With PBE0, we obtain for tantalum niobium vanadium oxide (TaNbV2O10) (#6) (remark: doubtful: it includes the strain energy of another functional's geometry) a TaVO5–NbVO5 mixing energy (Pmc21 endmembers as reference) of 0.060 meV/atom.